DFT results

BaTeSe2 [P4mm, No. 99]
functional: HSE03
remark: doubtful: the k-mesh, or the interpolation on it, may be too coarse
electronic density of states near the Fermi level (within about 0.2 eV): 0.180 states/eV per atom

CuIrNi2Al4 [Pmm2, No. 25]
functional: AM05
formation energy per atom: -0.63 eV per atom

ScIn2YN4 [C2/m, No. 12]
functional: PET-OMat-S (machine-learned potential)
bulk modulus B_0: 160 GPa

MgSc2In [Pmmm]
functional: PBEsol
remark: without LO-TO splitting
top zone-centre optical mode: 253 1/cm

Zr3SiC [Pm-3m]
functional: SevenNet-l3i5 (machine-learned potential)
volume per atom: 17.8 Å³/atom

AlGaN2 [P4/nmm, No. 129], m/n superlattice, m = 4, n = 4
functional: HSE06+BSE
refractive index at λ = 589 nm from the Bethe–Salpeter equation: 2.419

CsPb2F5 [I4/mmm, No. 139], +1.6% uniaxial deformation along [100]
functional: PET-MAD-S 1.6+D3(BJ) (machine-learned potential)
strain energy E_s: 1.028 meV per atom
tension-positive uniaxial stress: 1.100 GPa

Hf2SnGeO8 [C222, No. 21]
functional: r²SCAN
formation energy per atom: -2.71 eV per atom

In2Al2P3As [R3m, No. 160], +1% uniaxial deformation along [0001]
functional: r²SCAN
static k value: 11.4

CaGe4O9 [C2, No. 5], +0.5% biaxial strain parallel to (010)
functional: MACE-MPA-0 (machine-learned potential)
strain energy E_s: 0.412 meV per atom
average in-plane stress (tensile positive): 1.045 GPa

HfNb2Mo [P4/mmm, No. 123], shear strain of +3% between the [001] and [100] directions
functional: HSE06
electronic density of states near the Fermi level (within about 0.2 eV): 0.924 states/eV per atom
mean carrier speed at the Fermi energy: 4.787 10⁵ m/s
strain energy E_s: 0.753 meV per atom
τ: 0.674 GPa

BaPt3 [R-3m]
functional: PBEsol
intrinsic resistivity at 300 K: 14.5 uOhm cm